Ga1 In1 P1 Sb1 (#8) by HSE -> calculated band gap 0.56 eV
I4 K2 Te1 (#139) by HSE -> calculated band gap 2.24 eV